First-principles data

La2Ni15Cu2 (space group R-3m)
functional: DFT (r2SCAN)
quadrupole coupling size (Cu): 16.2 MHz
highest NQR line (Cu): 8.11 MHz

LaMg2Ga2 (space group I4/mmm)
functional: DFT (r2SCAN)
quadrupole coupling size (Mg): 3.94 MHz
highest NQR line (Mg): 1.18 MHz
field gradient Vzz (Ga): 1.19 ×10²¹ V/m²
field gradient's asymmetry (Ga): 0.00
quadrupole coupling size (Ga): 4.91 MHz
highest NQR line (Ga): 2.46 MHz

H6LiNaZn2 (space group C2/c)
functional: DFT (r2SCAN)
quadrupole coupling size (Li): 0.169 MHz
highest NQR line (Li): 0.085 MHz
field gradient Vzz (Zn): -6.81 ×10²¹ V/m²
field gradient's asymmetry (Zn): 0.43
quadrupole coupling size (Zn): 20.1 MHz
highest NQR line (Zn): 5.83 MHz

GdLaO8P2 (space group I-4m2)
functional: DFT (r2SCAN)
quadrupole coupling size (Gd): 341 MHz
highest NQR line (Gd): 171 MHz

AgAl2Ir2MnTi2 (space group P-4m2)
functional: DFT (r2SCAN)
quadrupole coupling size (Mn): 7.43 MHz
highest NQR line (Mn): 2.23 MHz
field gradient Vzz (Ag): 1.60 ×10²¹ V/m²
field gradient's asymmetry (Ag): 0.00
field gradient Vzz (Al): -0.57 ×10²¹ V/m²
field gradient's asymmetry (Al): 0.32

As3Ca2O2Sc4 (space group I4/mmm)
functional: DFT (r2SCAN)
quadrupole coupling size (Sc): 25.4 MHz
highest NQR line (Sc): 5.18 MHz
field gradient Vzz (O): -0.08 ×10²¹ V/m²
field gradient's asymmetry (O): 0.00
quadrupole coupling size (O): 0.052 MHz
highest NQR line (O): 0.015 MHz

CaCu2Au10 (space group Fmmm)
functional: DFT (r2SCAN)
quadrupole coupling size (Cu): 15.3 MHz
highest NQR line (Cu): 7.94 MHz

GaNO2Zn2 (space group Cmc2_1)
functional: DFT (r2SCAN)
quadrupole coupling size (Ga): 33.1 MHz
highest NQR line (Ga): 17.6 MHz
field gradient Vzz (O): 1.92 ×10²¹ V/m²
field gradient's asymmetry (O): 0.15
quadrupole coupling size (O): 1.19 MHz
highest NQR line (O): 0.356 MHz

CuPt3Zn4 (space group I4/mmm)
functional: DFT (r2SCAN)
quadrupole coupling size (Zn): 7.79 MHz
highest NQR line (Zn): 2.17 MHz

IrSSb (space group Pbca)
functional: DFT (r2SCAN)
quadrupole coupling size (S): 5.99 MHz
highest NQR line (S): 3.30 MHz

CaIr2TaZr (space group I-4m2)
functional: DFT (r2SCAN)
quadrupole coupling size (Zr): 50.3 MHz
highest NQR line (Zr): 15.1 MHz
field gradient Vzz (Ta): 20.6 ×10²¹ V/m²
field gradient's asymmetry (Ta): 0.00
quadrupole coupling size (Ta): 1579 MHz
highest NQR line (Ta): 338 MHz

ClFe3Na2O14P4Rb (space group C2/c)
functional: r²SCAN+U
quadrupole coupling size (Na): 2.09 MHz
highest NQR line (Na): 1.07 MHz
field gradient Vzz (Cl): -7.15 ×10²¹ V/m²
field gradient's asymmetry (Cl): 0.21
quadrupole coupling size (Cl): 14.1 MHz
highest NQR line (Cl): 7.11 MHz

Al2CuGaLa (space group Imm2)
functional: DFT (r2SCAN)
quadrupole coupling size (Cu): 1.51 MHz
highest NQR line (Cu): 0.772 MHz
field gradient Vzz (Ga): 5.01 ×10²¹ V/m²
field gradient's asymmetry (Ga): 0.98
quadrupole coupling size (Ga): 20.7 MHz
highest NQR line (Ga): 11.9 MHz

Mg2Rh5ZnP2 (space group P4/mbm)
functional: DFT (r2SCAN)
quadrupole coupling size (Zn): 2.76 MHz
highest NQR line (Zn): 0.828 MHz
field gradient Vzz (P): -2.80 ×10²¹ V/m²
field gradient's asymmetry (P): 0.45

GaNbTi2 (space group Cmcm)
functional: DFT (r2SCAN)
quadrupole coupling size (Nb): 20.8 MHz
highest NQR line (Nb): 3.18 MHz
field gradient Vzz (Ga): 0.50 ×10²¹ V/m²
field gradient's asymmetry (Ga): 0.01
quadrupole coupling size (Ga): 2.07 MHz
highest NQR line (Ga): 1.04 MHz

Ag2Cl6CsIn (space group R3)
functional: r²SCAN+rVV10
quadrupole coupling size (In): 27.1 MHz
highest NQR line (In): 4.51 MHz

CaGa2Sn2Sr (space group P6_3/mmc)
functional: DFT (r2SCAN)
quadrupole coupling size (Ca): 0.706 MHz
highest NQR line (Ca): 0.151 MHz
field gradient Vzz (Ga): 4.66 ×10²¹ V/m²
field gradient's asymmetry (Ga): 0.00
quadrupole coupling size (Ga): 19.3 MHz
highest NQR line (Ga): 9.64 MHz

MgCuZn (space group Imma)
functional: DFT (r2SCAN)
quadrupole coupling size (Cu): 17.5 MHz
highest NQR line (Cu): 8.77 MHz
field gradient Vzz (Zn): -4.81 ×10²¹ V/m²
field gradient's asymmetry (Zn): 0.23
quadrupole coupling size (Zn): 14.2 MHz
highest NQR line (Zn): 4.21 MHz

BGe3Mn5 (space group P6_3/mcm)
functional: DFT (r2SCAN)
quadrupole coupling size (B): 0.391 MHz
highest NQR line (B): 0.196 MHz

CsLaMnS3 (space group Cmcm)
functional: r²SCAN+rVV10
quadrupole coupling size (La): 46.2 MHz
highest NQR line (La): 9.85 MHz
field gradient Vzz (Mn): -4.29 ×10²¹ V/m²
field gradient's asymmetry (Mn): 0.49
quadrupole coupling size (Mn): 34.3 MHz
highest NQR line (Mn): 9.86 MHz

InLaLi2O4 (space group I-42m)
functional: DFT (r2SCAN)
quadrupole coupling size (La): 30.4 MHz
highest NQR line (La): 6.52 MHz
field gradient Vzz (In): 3.17 ×10²¹ V/m²
field gradient's asymmetry (In): 0.00
quadrupole coupling size (In): 59.1 MHz
highest NQR line (In): 9.85 MHz

Ag2Cl4CsLi (space group I-42m)
functional: r²SCAN+rVV10
quadrupole coupling size (Cl): 17.4 MHz
highest NQR line (Cl): 9.11 MHz

H6KNiRb (space group P3m1)
functional: r²SCAN+rVV10
quadrupole coupling size (K): 3.92 MHz
highest NQR line (K): 1.96 MHz
field gradient Vzz (Ni): -0.75 ×10²¹ V/m²
field gradient's asymmetry (Ni): 0.00
quadrupole coupling size (Ni): 2.94 MHz
highest NQR line (Ni): 1.47 MHz

Ca2Ag3Ga4Al (space group P-4m2)
functional: DFT (r2SCAN)
quadrupole coupling size (Al): 3.09 MHz
highest NQR line (Al): 0.927 MHz